Ag4AlGa3O8 in P-3m1 | PBE | ρ_calc: 6.756 g/cm^3 | mean NN distance: 2.033 Å | lattice parameter along the a axis: 3.007 Å | c-axis lattice parameter: 24.97 Å | mean distance d_avg of the 2 nearest atoms from the Ag site: 2.119 Å
SbB5N6 in Cm, no. 8 | rev-vdW-DF2 | ρ_calc: 3.166 g/cm^3 | mean NN distance: 1.507 Å | lattice parameter along the a axis: 4.475 Å | b-axis lattice constant: 7.756 Å | c-axis lattice parameter: 8.014 Å | lattice angle β of the conventional cell: 101.5 deg